First-principles data

## gas-phase dissociative ionization e⁻ + ZrCl3(OEt) → ZrCl3⁺ + OEt + 2 e⁻
CCSD(T)//ωB97X-D3(BJ) results
remark: not checked against measurements; a structure keeps a stray imaginary mode
thermochemical onset at 0 K: 13.03 eV

## hydroxylated wurtzite ZnO(10-10), with 3.0 terminal OH, 3.0 bridging OH and 3.0 H2O per nm², Cl atom (bonded to Zn of the surface; accepting 2 H bonds from O) of reacted MoO2Cl2 (split into ClHMoO3 (with OH from the slab, with no bond to the surface) and Cl (on Zn)), coverage 0.75 per nm²
PBEsol ΔSCF on r2SCAN+rVV10 geometries results
remark: not checked against measurements; other products may be lower
ΔBE(Cl 2p3/2) vs. Cl bonded to Mo in MoO2Cl2(g): -3.26 eV

## H_i near the SiO2/GaN interface, both polar faces of GaN, 1.5 Å into the amorphous SiO2 from interface 1, the Ga face, (0001), of GaN against SiO2, bonded to 1 O at charge +1, bonded to 1 Ga at charge -1
HSE06 results
remark: one site in one model; shallow levels aren't counted
stable defect charge at EF − EV = 0, with EV that of GaN: 1 e
stable charge state at the CBM of GaN: -1 e

## freestanding (-111)-oriented monoclinic HfO2 (P21/c) thin film with a thickness of 6 cation layers, bare, doped with 1 Y for Hf and 1 interstitial H per 44 Å² cell, dopants in the second cation layer
r2SCAN+rVV10 results
remark: not checked against measurements
average change in bond vectors upon doping, cation layer 1 counted from the surface near the dopants: 0.05 angstrom
average change in bond vectors upon doping, cation layer 2 counted from the surface near the dopants: 0.13 angstrom
average change in bond vectors upon doping, cation layer 3 counted from the surface near the dopants: 0.08 angstrom
average change in bond vectors upon doping, cation layer 4 counted from the surface near the dopants: 0.03 angstrom
average change in bond vectors upon doping, cation layer 5 counted from the surface near the dopants: 0.01 angstrom
average change in bond vectors upon doping, cation layer 6 counted from the surface near the dopants: 0.00 angstrom

## clean Rh(111) surface, surface Rh atom (bonded to 9 Rh, and to Si of the adsorbate; 0.1 Å above the adsorbate-free surface's top heavy atom) beside reacted SiHCl3 (split into Cl2Si (on Rh), H (on Rh) and Cl (on Rh)), coverage 1.01 per nm²
r2SCAN ΔSCF on r2SCAN+rVV10 geometries results
remark: its lab check passed, but had no case like this; other products may be lower
Rh 3d5/2 binding energy (referenced to the Fermi level, calibrated to one measured line): 306.97 eV
EB(Rh 3d5/2) − EB(substrate Rh 3d5/2): -0.25 eV
initial-state Rh 3d5/2 chemical shift referenced to the substrate signal: -0.52 eV
final-state relaxation term in BE(Rh 3d5/2) − BE(substrate Rh 3d5/2): 0.27 eV

## amorphous oxide with a metal composition of In:Ga:Zn = 3:1:1, O atom (bonded to 2 In and 1 Ga; 3.92 Å from the defect) at interstitial H (charge -1; as a hydroxyl; nearest metals Zn at 2.3 Å, In at 2.4 Å, In at 2.5 Å, In at 3.0 Å and In at 3.2 Å)
r2SCAN results
remark: such values missed their lab check; a learned potential made the glass; it may ionize in a larger cell; metals trap two of the electrons, and in HSE06 such forms are almost never as stable as charge +1
C_Q(¹⁷O): 4.94 MHz
EFG asymmetry parameter η: 0.34

## α-alumina (#167), substitutional Ni on the Al site, charge -2, spin 1/2, about C1 symmetry, nucleus: Ni with 4 O at 1.97 to 2.24 Å, part of the defect and with the most spin
DD-PBE0 on HSE06 geometries results
remark: transition-metal guests' couplings missed their lab check; the orbital term is left out, and may be large
⁶¹Ni anisotropic hyperfine interaction constant b (A∥ = a + 2b): -88.3 MHz

## aluminum nitride, substitutional Sc on the Al site next to a vacant Al site, net spin 2 μB at charge -1 and 1 μB at charge -2
HSE06 results
(1-/2-) defect level above the top of the valence band: 2.39 eV
(1-/2-) defect level below the bottom of the conduction band: 3.20 eV

## hexagonal lanthanum oxide, substitutional Zr on the La site next to a H interstitial, charge +2, C1 symmetry, atom: the defect's H, with 1 O, 1 Zr and 2 La as neighbours
r2SCAN results
remark: the structure may be metastable in r2SCAN; further local modes may be missing
H...O separation to the closest acceptor toward which the O-H bond is directed: 1.68 angstrom
oxygen–oxygen distance from the donor to the closest acceptor that its O–H bond points towards: 2.65 angstrom
θ(O-H...O) to the closest acceptor in front of the O-H bond: 167 degrees

## the aqueous oxidation of the Si-Si bond of SiF3-SiH3 (a cluster model of silicon) by H2O2 with HCl, 3 further explicit waters, etchant at 1 mol/L, its parts already together, multistep oxidation
PBE0-D3(BJ)/SMD//B3LYP-D4 results
remark: this method missed its lab check; in ωB97M-V/SMD it lies below a neighboring minimum, so is no barrier from that side
ΔG at 25 °C from the separated reactants to the first transition state (Si–O bond formation with hydrogen transfer): 43.7 kJ/mol

## rutile tin dioxide (#136), substitutional N on the O site next to substitutional N on the O site, charge +2, spin 1, about C1 symmetry, nucleus: Sn with 4 O at 1.94 to 2.08 Å and 2 N at 2.12 to 2.41 Å, 2.12 Å from the atom with the most spin
DD-PBE0 on HSE06 geometries results
spin density integrated over the atom's Voronoi cell: 0.028 electrons

## Y on Hf's site in a stack of amorphous HfO2 between TiN(001) electrodes with 5.2 more O per nm², 2.8 Å from the electrode's outer plane at interface 1, at a site bonded to 1 N + 7 O, 8.6×10¹³ per cm²
r2SCAN results
remark: one site in one model; not checked against measurements
formation energy at the electrode Fermi level, referenced to hcp Y and hcp Hf: -0.10 eV

## gaseous SeH(CF3), name: hydrido(trifluoromethyl)selenium
binary-encounter-Bethe (BEB) theory on G0W0 levels//ωB97X-D3(BJ) results
remark: not checked against measurements
electron kinetic energy at the ionisation cross-section peak (E_peak): 92 eV

## clean GaAs (111)A substrate with the (2×2) surface structure, reaction GaCl3(g) → GaCl2* + Cl* (dissociative adsorption; GaCl2 goes to the As atom and Cl to the Ga atom) at two bonded surface atoms (bare Ga and bare As), 1.66 nm² cell
rev-vdW-DF2//r2SCAN+rVV10 results
remark: r2SCAN+rVV10 missed its lab check on barriers; other bonds change too
reverse activation energy: 0.58 eV

## gas-phase protolysis TiCpCl3 + HCl → TiCl4 + CpH
ωB97M-V//ωB97X-D3(BJ) results
Eckart tunneling correction factor for the highest transition state at 100 °C: 1.8
Eckart tunneling correction factor for the highest transition state at 200 °C: 1.4
Eckart tunneling correction factor for the highest transition state at 300 °C: 1.3
Eckart tunneling correction factor for the highest transition state at 400 °C: 1.2

## 2H-WSe2 (P63/mmc), P on Se's site, net spin 1 μB at charge 0 and 0 μB at charge -1
HSE06 results
remark: such energies were too low in their lab check
vertical emission energy for radiative capture of an electron by the defect in charge state 0: 1.28 eV
vertical absorption energy for exciting an electron from the defect at charge -1 to the conduction band: 1.34 eV
vertical transition energy for radiative hole capture, initial charge state -1: 0.10 eV
vertical excitation energy from the VBM to the defect level, initial charge state 0: 0.16 eV

## C-type yttrium oxide, substitutional Sc on the Y site, on the Y site with 6 O neighbours at a mean 2.28 Å, net spin 1 μB at charge +1 and 0 μB at charge 0
DD-r2SCAN results
remark: the host itself traps this carrier about as well
(1+/0) defect level above the top of the valence band: 0.99 eV
(1+/0) defect level below the bottom of the conduction band: 5.83 eV

## (101) surface of α-cristobalite SiO2 with 4.9 Q³ silanols/nm², band of the torsion of OH bonded to Si (mixed with the C-O stretch of O bonded to Al and C; the lower in wavenumber of 2 such; one mode per cell) at the reacting site after the step O-SiMe3* + AlMe2(OiPr) → O-AlMe(OiPr)* + SiMe4 (earlier: SiMe3(NMe2) binds at O-H and loses NMe2 as HNMe2), 1.6 nm² cell
r2SCAN+rVV10 results
remark: the product may have lower forms
relative contribution of the named vibration to the band: 45 %

## reaction of Si(OH)F2-NHSiH3 (Si3N4 cluster model) with two HF in water to break the Si–N bond, 3 further explicit waters, etchant at 1 mol/L, its parts already together, associative path
PBE0-D3(BJ)/SMD//B3LYP-D4 results
remark: this method missed its lab check; the change with temperature is unreliable; ωB97M-V's Si-N barriers are far below those from measured etch rates
log10 of the Eyring rate constant per bond (s⁻¹) at 80 °C and 1 M preassociated etchant: 5.2

## bond scission of adsorbed MoOF4 that gives MoOF3* and F* on molybdenum (321)
rev-vdW-DF2 results
remark: this method missed its lab check; it probably has a faster way to split; no saddle, as the path falls straight to the products; further bonds break past the saddle
E_max(proposed path) − E(adsorbed reactant): 0.02 eV
barrier along the proposed path, relative to the gas-phase reactant: -4.39 eV

## orthorhombic iridium monosilicide (#62), substitutional Y on the Ir site
r2SCAN results
remark: not checked against measurements
defect formation energy of dissolved Y, chemical potentials fixed by bulk Y and bulk Ir: 1.11 eV

## low-density a-InGaZnO4 (5.53 g/cm³) with interstitial F, charge -1, as a fluoride ion, with F bonded to Ga at 2.03 Å, Zn at 2.27 Å, In at 2.58 Å
r2SCAN results
remark: a learned potential made the glass
highest harmonic LVM wavenumber of the defect in a rigid host: 309 cm^-1
AIM charge q(F) of that atom: -0.81 e

## Ag_i in amorphous TiO2, charge +2, Fermi level at mid-gap, mean over cells' lowest sites
HSE06 on r2SCAN geometries results
remark: not checked against measurements; a learned potential made the glass; charge or spin leaves the guest in some cells
solution energy referenced to the isolated Ag atom: -1.76 eV

## β-Si3N4(0001) with 6.0 NH2 and 6.0 NH per nm², etch step (*N)2(*NH)Si(NH2) + HBr(g) → (*N)2(*NH)SiBr + NH3(g) (HBr replacing NH2), 1.50 nm² cell
RPBE//r2SCAN+rVV10 results
remark: not checked against measurements; a proton is already shared or passed in the adsorbed state
adsorption energy E_ads prior to reaction, with negative values for exothermic adsorption: -0.73 eV